DFT results

formula & space group & case & functional & remark & result \\
\hline
CdZnSeTe & I2$_{1}$2$_{1}$2$_{1}$ & V$_{\mathrm{Te}}^{0}$ center (site 1 of 2), relative to the pure elements, supercell of 32 atoms & r2SCAN+SOC & doubtful: it includes the strain energy of another functional's geometry & formation enthalpy 3.1 eV \\
La7Bi3N2 & I4/mmm & Fe substituting for Bi (9-fold site), 1 in 6 & r2SCAN & - & a 5.064 Å; lattice parameter c 26.89 Å; doped-site bond distance d$_{avg}$, averaged over the 9 nearest neighbours 3.306 Å; relative change in volume per atom -0.896 % \\
Ti$_{3}$VGe$_{4}$Si$_{4}$ & C2 & Si$_{\mathrm{Ge}}^{0}$ center (next to 3 Ge, 2 Si, 2 Ti and 3 V), supercell of 36 atoms & HSE12 & - & near-Fermi-level density of states (DOS, window half-width ≈ 0.4 eV) 0.219 states/eV per atom \\
zircon-type HfSiO$_{4}$ (110) surface & - & film thickness 4.6 Å & PBE0@PBE & - & electron affinity 2.9 eV \\
Nb$_{2}$TaMo$_{2}$W$_{4}$ & C2/m & - & PET-OMat-S (machine-learned potential) & - & formation energy per atom -0.1 eV per atom \\
Ba$_{5}$RhAu$_{2}$ (010) surface & Pbam & film thickness 13.4 Å & r2SCAN & doubtful: the cells may differ in a second way, such as a distortion that only some of them made, so their differences needn't come from the stated change & work function 2.3 eV \\
Cu$_{3}$Ge (100) surface & I4/mmm & film thickness 14.7 Å & r2SCAN+SOC & doubtful & near-Fermi-level density of states (DOS, window half-width ≈ 0.2 eV) 0.356 states/eV per atom \\
HfTi$_{2}$Te$_{6}$ & P$\bar{3}$1m & 2D sheet, 1 monolayer & r2SCAN+SOC & - & calculated energy band gap 0.0 eV \\
YLuO3 & R-3 & (0001) surface, 5.0 Å film & HSE06 & - & average nearest-neighbor distance 2.090 Å; distance between the top and bottom atomic planes of the slab 3.664 Å; minimum nearest-neighbour distance 2.057 Å \\
Ta$_{3}$Nb$_{2}$TiC$_{6}$ & P$\bar{1}$ & B$_{\mathrm{C}}$ center (next to 2 Nb, 3 Ta and 1 Ti), substituted fraction x = 1/12 & r2SCAN & - & a 3.155 Å; b lattice parameter 5.461 Å; lattice parameter c 8.346 Å; doped-site bond distance d$_{avg}$, averaged over the 6 nearest neighbours 2.244 Å; relative change in volume per atom 0.720 % \\
Ba$_{12}$AlZn$_{2}$ & I4/m & - & HSE12s & - & calculated energy band gap 0.0 eV \\
C40 TiSi$_{2}$ & - & - & TM & - & near-Fermi-level density of states (DOS, window half-width ≈ 0.2 eV) 0.407 states/eV per atom \\
CaSn$_{2}$Br$_{6}$ & C2/m & 2D sheet, 1 monolayer & r2SCAN+rVV10 & - & ionisation energy 6.7 eV \\
YSc4GaN6 & P2/m & C substituting for N (site 4 of 4), 1 in 12 & r2SCAN & - & a 5.586 Å; b lattice parameter 3.215 Å; lattice parameter c 7.944 Å; doped-site bond distance d$_{avg}$, averaged over the 6 nearest neighbours 2.288 Å; relative change in volume per atom 1.225 % \\
BaAu$_{3}$Si (100) surface & I4mm & film thickness 4.7 Å & r2SCAN+SOC & doubtful: it includes the strain energy of another functional's geometry & surface energy 0.7 J m⁻² \\
Ga5As2Sb3 & I-4m2 & (100) surface, 8.4 Å film & HSE06 & - & electron affinity 3.8 eV \\